Calculated properties

Calculations on the (110) zinc-blende gallium(III) nitride surface (6.4-Å-thick slab) with PBE0@PBE yield an electron affinity (EA) of 3.68 eV. Experiment gives GaN (P63mc) an electron affinity of 4.1 eV (n-type).